First-principles data

Task: estimate the PBEsol on rescaled r2SCAN geometries result for the V_Ti–Br complex in Ti5Si3 (pentatitanium trisilicide) in P63/mcm, #193 (lowest in energy of the symmetry-distinct Ti sites, Br coordination: 5 Ti + 3 Si, incl. vacancy formation relative to elemental Ti, HBr reacting to give trapped Br and free H2) (remark: not checked against measurements).
Answer: energy of solution ΔE_sol (ZPE not included) 2.56 eV and heat of solution with the ZPE correction calculated in r2SCAN 2.57 eV

Q: What does RPBE on r2SCAN geometries give for an additional zirconium atom in the amorphous Ir45Ta55 matrix (initially placed in the largest voids and relaxed, averaged over sites) (remark: not checked against measurements; a learned potential made the glass)?
A: The solution energy relative to bulk Zr is 0.35 eV and the solution energy at the saddle point of the lowest-barrier hop, relative to bulk Zr is 1.79 eV.

Q: What does HSE06 on r2SCAN geometries give for an extra Sb atom in amorphous SiBCN with 8% H (charge -1, Fermi level at mid-gap, mean over cells' lowest sites) (remark: not checked against measurements; the glass is a bond-switching model; the guest binds to a flaw of the glass in some cells; the glass settled further in some cells; charge or spin leaves the guest in some cells; an electronic state is unsure)?
A: The E_sol vs. isolated Sb atom is -0.70 eV.

Q: What does DFT (r2SCAN) give for the V_Zr–O complex in ZrN (zirconium mononitride) in Fm-3m, #225 (O adjacent to 3 Zr and 4 N, including the cost of creating the Zr vacancy, relative to gas-phase O2 and pure zirconium) (remark: not checked against measurements; a site further from the vacancy may bind it more)?
A: The energy of solution ΔE_sol (ZPE not included) is 1.60 eV and the dissolution energy including zero-point vibrational energy is 1.65 eV.

Task: estimate the PBEsol on r2SCAN geometries result for an extra Rh atom in amorphous MgSiO3 (charge -1, Fermi level at mid-gap, mean over cells' lowest sites) (remark: not checked against measurements; a learned potential made the glass).
Answer: solution energy relative to bulk Rh 3.87 eV and E_sol vs. isolated Rh atom -2.80 eV

Q: What does PBEsol on r2SCAN geometries give for Re_{i} in TiC (titanium monocarbide) in Fm-3m, #225 (remark: not checked against measurements; it pushes an atom of Ti off its site)?
A: The solution energy of Re relative to bulk Re is 9.09 eV.

Q: What does PBEsol on r2SCAN geometries give for Cd_{N} in TaN (tantalum mononitride) in P-62m, #189 (element-rich limits at μi = μi(pure element) or where a vacancy formation energy reaches zero, other compounds neglected) (remark: not checked against measurements; may not be converged with the cell's size)?
A: The heat of solution of bulk cadmium at the Ta-rich limit is 8.77 eV and the heat of solution of bulk cadmium at the N-rich limit is 11.46 eV.

Q: What does optB86b-vdW on r2SCAN geometries give for Au_{i} in MoP (molybdenum monophosphide) in P-6m2, #187 (remark: not checked against measurements; it pushes an atom of P off its site)?
A: The solution energy of Au relative to bulk Au is 7.03 eV.

Q: What does optB86b-vdW on r2SCAN geometries give for Sc_{Nb} in NbC (niobium(IV) carbide) in Fm-3m, #225 (remark: not checked against measurements)?
A: The solution energy of Sc relative to bulk Sc and bulk Nb is -0.83 eV.

Q: What does HSE06 on r2SCAN geometries give for an additional strontium atom in the amorphous Si2N2O matrix (defect charge +1, EF at mid-gap, mean over cells (lowest-energy site in each)) (remark: not checked against measurements; a learned potential made the glass; charge or spin leaves the guest in some cells; the guest binds to a flaw of the glass in some cells)?
A: The E_sol vs. isolated Sr atom is -3.13 eV.

Q: What does PBEsol on r2SCAN geometries give for Rh_{Ta} in TaSi2 (tantalum disilicide) in P6222, #180 (element-rich limits at μi = μi(pure element) or where a vacancy formation energy reaches zero, other compounds neglected) (remark: not checked against measurements)?
A: The heat of solution of bulk rhodium at the Ta-rich limit is 0.91 eV and the heat of solution of bulk rhodium at the Si-rich limit is -0.84 eV.

Task: estimate the PBEsol on r2SCAN geometries result for Ga_{i} in VN (vanadium mononitride) in P-6m2, #187 (remark: not checked against measurements).
Answer: solution energy of Ga relative to bulk Ga 10.74 eV

Task: estimate the DFT (r2SCAN) result for Ge_{Ta} in Ta5N6 in P63/mcm, #193 (most favorable crystallographically distinct site) (remark: not checked against measurements; the ideal crystal is unstable in this method).
Answer: solution energy of Ge relative to bulk Ge and bulk Ta 3.78 eV

Task: estimate the PBEsol on r2SCAN geometries result for Si_{i} in W2N (ditungsten nitride) in I41/amd, #141 (remark: not checked against measurements; the host's order may not be its lowest; a lower, disordered structure isn't counted).
Answer: solution energy of Si relative to bulk Si 4.27 eV

Task: estimate the DFT (r2SCAN) result for a single La impurity atom in densified SiO2 glass (defect charge +3, EF at mid-gap, mean over cells (lowest-energy site in each)) (remark: not checked against measurements; the glass is a bond-switching model).
Answer: solution energy relative to bulk La -0.73 eV and E_sol vs. isolated La atom -4.66 eV

Task: estimate the DFT (r2SCAN) result for Pt_{B} in NbB2 (niobium diboride) in P6/mmm, #191 (remark: not checked against measurements; the ideal crystal is unstable in this method).
Answer: solution energy of Pt relative to bulk Pt and bulk B 2.03 eV